Simulation summary

LaIrSi3 in I4mm / RPBE / density of states within about 0.2 eV of the Fermi level 0.335 states/eV per atom
cubic Nb1 Ti1 in Pm-3m, lattice fixed to that of NbRu / PBE / density of states within about 0.2 eV of the Fermi level 1.770 states/eV per atom / mean Fermi velocity 4.248 10⁵ m/s
tetragonal divanadium nitride in I41/amd / r²SCAN / density of states within about 0.2 eV of the Fermi level 0.850 states/eV per atom
orthorhombic Fe1 H1 O2 in Cmcm, relaxed from Cmcm / PBEsol / density of states within about 0.2 eV of the Fermi level 0.644 states/eV per atom / spin polarisation near the Fermi level -16.96 % / largest spin moment on one atom 3.265 μB / energy relative to the Pnma structure 93.10 meV/atom; vs measured: Fe1 H1 O2 (α (goethite), Pnma): ordered moment 4 μB (for Fe)